DFT results

crystal; space group; system; expt.; method; remark; result
Zn₄NiY; P-6m2; Li atom occupying a Zn lattice site (6-fold site), 1 in 24; -; hybrid DFT (HSE06); -; substitution energy 0.34 eV
Sr3CaAl8; Cm; neutral Al vacancy (site 2 of 4), 36-atom cell; -; DFT (PBEsol); -; average DOS within approximately ±0.4 eV of the Fermi level 0.509 states/eV per atom
NiSi; -; (001)-cut slab, about 8 Å thick; -; DFT (LDA); -; vacuum work function 4.62 eV
Pd₄RhY₅(101) surface; P4/mmm; 6.8 Å film; -; vdW-DF3-opt2; -; vacuum work function 3.82 eV
Sn₇Ge₄Si₃; Cm; As atom occupying a Ge lattice site (next to 3 Ge and 1 Sn), 1 in 12; -; r²SCAN+D3(BJ)-ATM; -; average DOS within approximately ±0.4 eV of the Fermi level 0.135 states/eV per atom
ZrHf₃N₄; P6₃/mmc; -; -; OFR2; -; average DOS within approximately ±0.4 eV of the Fermi level 0.252 states/eV per atom
TiS₂; P6₃mc; -; TiS2 (P-3m1): formation enthalpy -407.1 kJ/mol (298 K); MACE-MPA-0 (machine-learned potential); doubtful: it includes the strain energy of another functional's geometry; ΔEf -1.27 eV/atom
Bi₂Sb₄STe₈; Cm; 2D sheet, 1 layer; -; PET-MAD-S 1.6 (machine-learned potential); doubtful: it includes the strain energy of another functional's geometry; ΔEf -0.18 eV/atom
In₆La₅Sr(001) surface; Immm; 8.3 Å film; -; DFT (r2SCAN); -; average DOS within approximately ±0.2 eV of the Fermi level 1.223 states/eV per atom
MgAl2O4 spinel; Fd-3m; Sr substituting for Mg, 1 in 8; -; DFT (PBEsol); -; substitution energy 1.76 eV
NbZrHf₂N₄; Pmm2; -; -; hybrid DFT (HSE06); -; average DOS within approximately ±0.4 eV of the Fermi level 0.271 states/eV per atom
Ga₃NPSb(11-20) surface; P3m1; 5.6 Å film; -; DFT (r2SCAN); -; IP 5.03 eV
Bi₃AsSe₂; C2/c; neutral Se-site vacancy (site 2 of 2), 36-atom cell; -; DFT (r2SCAN); doubtful: the cells may differ in a second way, such as a distortion that only some of them made, so their differences needn't come from the stated change; average DOS within approximately ±0.4 eV of the Fermi level 0.269 states/eV per atom
HfTiAg10; I4/mmm; -; -; r²SCAN+SOC; -; average DOS within approximately ±0.4 eV of the Fermi level 0.547 states/eV per atom
Mg4Ag5Sn; P4/mmm; (110) surface, 7.2 Å film; -; DFT (r2SCAN); -; average DOS within approximately ±0.2 eV of the Fermi level 0.387 states/eV per atom
Li₃K₅O₄; P-43m; -; -; DFT (r2SCAN); -; ΔEf -1.13 eV/atom